Computed values

Ag5 Hf1 (space group P-62m) by r2SCAN -> ρab (phonon-limited, 300 K) 21.66 μΩ·cm, 300 K lattice-scattering resistivity along c 22.60 μΩ·cm, dimensionless electron–phonon coupling λel-ph 0.455, electron mean free path λ (300 K) 6.320 nm
MgPt5P (space group P4/mmm) by PBEsol -> ρab (phonon-limited, 300 K) 14.85 μΩ·cm, 300 K lattice-scattering resistivity along c 14.87 μΩ·cm, dimensionless electron–phonon coupling λel-ph 0.237, electron mean free path λ (300 K) 12.11 nm
hexagonal HfB2 by r2SCAN (remark: doubtful: two programs disagree under PBEsol) -> ρab (phonon-limited, 300 K) 4.687 μΩ·cm, 300 K lattice-scattering resistivity along c 5.692 μΩ·cm, dimensionless electron–phonon coupling λel-ph 0.134 [measured: resistivity = 8.8 μΩ cm (hexagonal, 298 K), resistivity = 11 μΩ cm]
C1 N5 Ta5 Ti1 (space group P3m1) by r2SCAN -> ρab (phonon-limited, 300 K) 23.27 μΩ·cm, 300 K lattice-scattering resistivity along c 212.9 μΩ·cm, dimensionless electron–phonon coupling λel-ph 0.469, electron mean free path λ (300 K) 6.304 nm